First-principles data

Within PBEsol, cubic GaP (+1.6% biaxial strain in the (001) plane, other dimensions held) is found to have a CBM effective mass of 0.33 m_0. Experimentally, GaP (F-43m) has an electron mass of 0.25 m_e (n-type, cyclotron mass, B along [100], pulsed-field cyclotron resonance).

AlB2N3 (space group I-4m2) (-0.5% biaxial strain in the (100) plane) was studied in GLLB-SC (remark: doubtful), where its CBM effective mass equals 0.45 m_0.